Simulation summary

- MoPtNi2 intermetallic (I-4m2, no. 119): r²SCAN volume 12.8 Å³/atom